* O vacancy in the vicinity of the a-InGa3Zn2O8/a-Al2O3 interface, within non-crystalline InGa3Zn2O8, 1.1 Å from interface no. 1: r2SCAN (remark: one site in one model; one charge is only metastable; the glass itself may hold the carrier; a lower structure may be missing; the same calculation in HSE06 missed its lab check) E(+2/0) − EV, with EV of amorphous InGa3Zn2O8 2.52 eV